Simulation summary

Task: estimate the transition-state theory on RPBE with PBEsol's prefactor result for a single Au adatom on Rh(110) (remark: the same calculation in r2SCAN+rVV10 missed its lab check on barriers).
Answer: hopping rate per path in the easiest direction at 25 °C 62000 s⁻¹, hopping rate per path in the easiest direction at 100 °C 1.9e+06 s⁻¹, hopping rate per path in the easiest direction at 250 °C 9.7e+07 s⁻¹ and hopping rate per path in the easiest direction at 400 °C 8.5e+08 s⁻¹